Simulation summary

crystal & space group & functional & result & experiment \\
\hline
Cs4GeI3Br3 & R3c & r2SCAN+rVV10 & density 4.09 g/cm³; energy above competing phases 28 meV/atom; cohesive energy 2.98 eV/atom & - \\
C2O2Rb & #123 & r2SCAN+rVV10 & density 2.70 g/cm³; cohesive energy 5.48 eV/atom & - \\
cesium zinc telluride Cs2Zn2Te5 & #12 & r2SCAN+rVV10 & density 5.34 g/cm³; energy above competing phases -2 meV/atom; cohesive energy 2.70 eV/atom & - \\
scandium ruthenium chloride Sc4Ru3Cl2 & #139 & r2SCAN+rVV10 & density 5.78 g/cm³; energy above competing phases 70 meV/atom; cohesive energy 5.47 eV/atom; states at Fermi level 0.30 per eV per atom & - \\
MgPb3 intermetallic & #221 & DFT-PBEsol & density 9.60 g/cm³; states at Fermi level 0.28 per eV per atom & - \\
Ta2Pt2GaAl intermetallic & #115 & DFT (r2SCAN) & density 12.88 g/cm³; energy above competing phases 11 meV/atom; cohesive energy 6.35 eV/atom & - \\
Zr6RuPb2 intermetallic & #189 & DFT (r2SCAN) & density 8.74 g/cm³; energy above competing phases 19 meV/atom; cohesive energy 5.48 eV/atom; states at Fermi level 1.15 per eV per atom & - \\
thallium iodide TlI & #225 & r2SCAN+rVV10 & density 6.55 g/cm³; energy above competing phases 20 meV/atom; cohesive energy 2.61 eV/atom & TlI (Cmcm): density = 7.1 g/cm³ (298 K), cohesive energy = 425 kJ/mol (heats of formation) \\